First-principles data

Calculations on tetragonal scandium cobalt silicide (ScCo₂Si₂) [No. 139] with r2SCAN yield a ρ0λ along c of 10.46 10⁻¹⁶ Ω m².